First-principles data

| compound | space group | case | theory | remark | result |
|---|---|---|---|---|---|
| B2 FeAl | - | Sn(Fe), on 1 of 16 sublattice sites | PBEsol+DMFT | - | highest long-lived on-site d-electron moment in the paramagnetic (PM) phase 0.891 Bohr magnetons; largest instantaneous d-electron local moment 1.842 Bohr magnetons |
| TaNb₂O₆ | P4₂/mnm | - | PBEsol+DMFT | - | highest long-lived on-site d-electron moment in the paramagnetic (PM) phase 0.217 Bohr magnetons; largest instantaneous d-electron local moment 1.443 Bohr magnetons; quasiparticle mass enhancement 1.236 |
| KMnSbCl₆ | P312 | neutral Cuᵢ, 27-atom supercell | PBEsol+DMFT | - | highest long-lived on-site d-electron moment in the paramagnetic (PM) phase 4.862 Bohr magnetons; largest instantaneous d-electron local moment 4.876 Bohr magnetons |
| Ag₃CuCo₂Sn₂ | R3̄m | neutral Va(Co), 32-atom supercell | PBEsol+DMFT | - | highest long-lived on-site d-electron moment in the paramagnetic (PM) phase 0.412 Bohr magnetons; largest instantaneous d-electron local moment 1.397 Bohr magnetons |
| Hf₂ZrFe₉ | R3̄m | neutral Va(Fe) (site 2 of 3), 36-atom supercell | PBEsol+DMFT | - | highest long-lived on-site d-electron moment in the paramagnetic (PM) phase 1.094 Bohr magnetons; largest instantaneous d-electron local moment 2.052 Bohr magnetons |
| TiCr₃Te₈ | R3̄m | two-dimensional (2D) nanosheet, 2 ML | PBEsol+DMFT | - | highest long-lived on-site d-electron moment in the paramagnetic (PM) phase 3.116 Bohr magnetons; largest instantaneous d-electron local moment 3.382 Bohr magnetons |
| ScHfIrCo | F4̄3m | - | PBEsol+DMFT | - | highest long-lived on-site d-electron moment in the paramagnetic (PM) phase 0.671 Bohr magnetons; largest instantaneous d-electron local moment 1.516 Bohr magnetons |
| BaMnFeP₂ | I4̄m2 | - | PBEsol+DMFT | - | highest long-lived on-site d-electron moment in the paramagnetic (PM) phase 2.210 Bohr magnetons; largest instantaneous d-electron local moment 2.820 Bohr magnetons |
| WCo₂Pt | I4̄m2 | (1 0 0)-oriented surface, slab thickness = 5.5 Å | PBEsol+DMFT | - | highest long-lived on-site d-electron moment in the paramagnetic (PM) phase 1.513 Bohr magnetons; largest instantaneous d-electron local moment 1.849 Bohr magnetons; quasiparticle mass enhancement 3.679 |
| V₂Al | I4/mmm | - | PBEsol+DMFT | - | highest long-lived on-site d-electron moment in the paramagnetic (PM) phase 0.313 Bohr magnetons; largest instantaneous d-electron local moment 1.916 Bohr magnetons; quasiparticle mass enhancement 1.365 |
| CoNiInSb | P2₁ | - | PBEsol+DMFT | - | highest long-lived on-site d-electron moment in the paramagnetic (PM) phase 0.196 Bohr magnetons; largest instantaneous d-electron local moment 1.383 Bohr magnetons; quasiparticle mass enhancement 1.377 |
| Cr5Ir | P4/mmm | (110) surface, 6.0 Å film | PBEsol+DMFT | - | highest long-lived on-site d-electron moment in the paramagnetic (PM) phase 1.246 Bohr magnetons; largest instantaneous d-electron local moment 2.474 Bohr magnetons; quasiparticle mass enhancement 1.666 |
| L12 Fe₃Ge | - | Pb(Ge), on 1 of 8 sublattice sites | PBEsol+DMFT | - | highest long-lived on-site d-electron moment in the paramagnetic (PM) phase 1.833 Bohr magnetons; largest instantaneous d-electron local moment 2.351 Bohr magnetons |
| Ni₁₂Sn₃Sb | P4/mmm | Mn(Ni) (site 2 of 5), doped with 8.33% manganese | PBEsol+DMFT | - | highest long-lived on-site d-electron moment in the paramagnetic (PM) phase 2.946 Bohr magnetons; largest instantaneous d-electron local moment 3.236 Bohr magnetons |
| FeCoPt | P6̄m2 | (112̄0)-oriented surface, slab thickness = 4.1 Å | PBEsol+DMFT | - | highest long-lived on-site d-electron moment in the paramagnetic (PM) phase 2.858 Bohr magnetons; largest instantaneous d-electron local moment 2.979 Bohr magnetons |
| scheelite-type CaMoO₄ | - | Pd(Ca), on 1 of 4 sublattice sites | PBEsol+DMFT | - | highest long-lived on-site d-electron moment in the paramagnetic (PM) phase 1.688 Bohr magnetons; largest instantaneous d-electron local moment 1.775 Bohr magnetons |
| MnAl | Pm-3m | Li substituting for Mn, 1 in 16 | PBEsol+DMFT | - | highest long-lived on-site d-electron moment in the paramagnetic (PM) phase 2.516 Bohr magnetons; largest instantaneous d-electron local moment 2.901 Bohr magnetons |
| Ti₂CoZn | P4/mmm | - | PBEsol+DMFT | - | highest long-lived on-site d-electron moment in the paramagnetic (PM) phase 0.446 Bohr magnetons; largest instantaneous d-electron local moment 1.684 Bohr magnetons |
| CoPt₃Cu₅ | Fmm2 | - | PBEsol+DMFT | - | highest long-lived on-site d-electron moment in the paramagnetic (PM) phase 1.705 Bohr magnetons; largest instantaneous d-electron local moment 1.905 Bohr magnetons |
| MoSi3C4 | Pmm2 | neutral Mo vacancy, 32-atom cell | PBEsol+DMFT | - | highest long-lived on-site d-electron moment in the paramagnetic (PM) phase 0.326 Bohr magnetons; largest instantaneous d-electron local moment 1.775 Bohr magnetons |
| IrCo₃Ag₃Cu | P4̄m2 | neutral Ir(Cu), 32-atom supercell | PBEsol+DMFT | - | highest long-lived on-site d-electron moment in the paramagnetic (PM) phase 1.706 Bohr magnetons; largest instantaneous d-electron local moment 1.901 Bohr magnetons |
| A15 Mo₃Al | Pm3̄n | In(Al), doped with 25% indium | PBEsol+DMFT | - | highest long-lived on-site d-electron moment in the paramagnetic (PM) phase 0.070 Bohr magnetons; largest instantaneous d-electron local moment 1.760 Bohr magnetons |
| L12 TaRh3 | Pm-3m | - | PBEsol+DMFT | - | highest long-lived on-site d-electron moment in the paramagnetic (PM) phase 0.050 Bohr magnetons; largest instantaneous d-electron local moment 1.263 Bohr magnetons |
| BaLaMn₂S₅ | P4/mmm | P(S) (site 2 of 2), on 1 of 20 sublattice sites | PBEsol+DMFT | not the ground state | highest long-lived on-site d-electron moment in the paramagnetic (PM) phase 4.091 Bohr magnetons; largest instantaneous d-electron local moment 4.185 Bohr magnetons |
| CoRhSb₄ | Pc | - | PBEsol+DMFT | - | highest long-lived on-site d-electron moment in the paramagnetic (PM) phase 0.033 Bohr magnetons; largest instantaneous d-electron local moment 1.354 Bohr magnetons; quasiparticle mass enhancement 1.128 |
| scrutinyite (PbO₂) | - | Fe(Pb), doped with 12.5% iron | PBEsol+DMFT | - | highest long-lived on-site d-electron moment in the paramagnetic (PM) phase 3.238 Bohr magnetons; largest instantaneous d-electron local moment 3.456 Bohr magnetons |
| AuCoO₂ | R3̄m | neutral Va(Co), 28-atom supercell | PBEsol+DMFT | - | highest long-lived on-site d-electron moment in the paramagnetic (PM) phase 0.107 Bohr magnetons; largest instantaneous d-electron local moment 1.115 Bohr magnetons |
| PtV2Se6 | C2/m | sheet, 2 layers | PBEsol+DMFT | - | highest long-lived on-site d-electron moment in the paramagnetic (PM) phase 0.852 Bohr magnetons; largest instantaneous d-electron local moment 1.988 Bohr magnetons; quasiparticle mass enhancement 1.858 |
| Ca3MnNiO6 | R-3c | - | PBEsol+DMFT | not the ground state | highest long-lived on-site d-electron moment in the paramagnetic (PM) phase 2.928 Bohr magnetons; largest instantaneous d-electron local moment 3.127 Bohr magnetons |
| MnAu5Cu6 | Immm | (001) surface, 5.9 Å film | PBEsol+DMFT | - | highest long-lived on-site d-electron moment in the paramagnetic (PM) phase 3.719 Bohr magnetons; largest instantaneous d-electron local moment 3.813 Bohr magnetons |
| Ti4MnCo3 | P4/mmm | - | PBEsol+DMFT | - | highest long-lived on-site d-electron moment in the paramagnetic (PM) phase 0.353 Bohr magnetons; largest instantaneous d-electron local moment 1.795 Bohr magnetons; quasiparticle mass enhancement 1.438 |
| VMnRuZn | F4̄3m | - | PBEsol+DMFT | - | highest long-lived on-site d-electron moment in the paramagnetic (PM) phase 2.454 Bohr magnetons; largest instantaneous d-electron local moment 2.965 Bohr magnetons |